Calculated properties

According to LDA+U, beta-ErH2 (Fm-3m) (+2% biaxial strain in the (110) plane, other dimensions held) has a net magnetization of 0.92 μB per atom.
At the r2SCAN level, intermetallic TbZnSn2 (P4/nmm, #129) shows a net magnetization of 1.50 μB per atom.
At the TM level, Na2RuBr6 (sodium ruthenium bromide) (R-3, #148) shows a net magnetization of 0.22 μB per atom.
At the r2SCAN level, Fe3GaAl2 (P4/mmm) (-1.2% biaxial strain in the (001) plane) (remark: doubtful: it relaxed to a cell whose proportions differ from the given one's by over 8%) shows a net magnetization of 1.03 μB per atom.
According to PBEsol+SOC, KY2FeO6 (potassium yttrium iron oxide) (R-3, #148) has a net magnetization of 0.30 μB per atom.
According to r2SCAN, MgMn2Se2Te (Imm2, #44) (in the MgZn2Se2Te lattice) has a net magnetization of 1.67 μB per atom.
At the rVV10 level, Ca2MnO2Cl2 (I4/mmm, #139) shows a net magnetization of 0.53 μB per atom.
At the HSE06 level, intermetallic Co5Ni (P4/mmm, #123) (remark: doubtful: the run may have ended in a false, metastable or unconverged electronic or spin state) shows a net magnetization of 1.74 μB per atom.